Simulation summary

With r²SCAN+D3(BJ), we obtain for In₃GaS₄ in No. 8 (+2% equibiaxial strain in (100)) a hole mass (harmonic mean over directions) of 0.305 m_e, an energy relative to the unstrained cell of 6.259 meV/atom and a mean in-plane stress, positive in tension of 1.976 GPa.
With vdW-DF3-opt2, we obtain for C₁₈H₁₀Te₂ in No. 14 a hole mass (harmonic mean over directions) of 2.050 m_e.
Calculations on MgGeAs2 in I-42d (+2.4% biaxial strain in the (100) plane, other dimensions held) with TASK yield a hole mass (harmonic mean over directions) of 0.254 m_e.
Calculations on 4H-SiC in P63mc (+1.5% shear strain between [1-100] and [11-20]) with PBEsol yield a hole mass (harmonic mean over directions) of 0.722 m_e, an energy relative to the unstrained cell of 1.385 meV/atom and a shear stress of 2.848 GPa. Experiment gives unstrained SiC (4H, P63mc) a hole mass of 1 m_e (density-of-states).
With GLLB-SC, we obtain for LiZnCdGaSe₄ in No. 82 (+1.5% equibiaxial strain in (110)) a hole mass (harmonic mean over directions) of 0.436 m_e.
Calculations on Al₄SnGeTe₂ in No. 82 with PBEsol yield a hole mass (harmonic mean over directions) of 0.184 m_e.
Calculations on cubic perovskite KZnF₃ (-1.2% equibiaxial strain in (110)) with r2SCAN (remark: doubtful) yield a hole mass (harmonic mean over directions) of 1.149 m_e.
Calculations on NaAg₃HfTe₄ in No. 215 ([001] axis strained uniaxially by +0.8%) with r2SCAN yield a hole mass (harmonic mean over directions) of 0.511 m_e, an energy relative to the unstrained cell of 0.177 meV/atom and a uniaxial stress, positive in tension of 0.224 GPa.
Calculations on PtZr₂S₃Se₃ in No. 146 with LDA yield a hole mass (harmonic mean over directions) of 0.375 m_e and a median energy of the optical transitions of 2.372 eV.
Calculations on beta-Li₃TaO₄ in No. 15 (under 5 GPa pressure) with PBEsol (remark: doubtful) yield a hole mass (harmonic mean over directions) of 1.755 m_e.
Calculations on Pb2GeTe3 in Immm with PBEsol yield a hole mass (harmonic mean over directions) of 0.327 m_e.
Calculations on trippkeite (CuAs₂O₄) with r²SCAN+D3(BJ) yield a hole mass (harmonic mean over directions) of 2.479 m_e and a largest spin moment on one atom of 0.674 μB.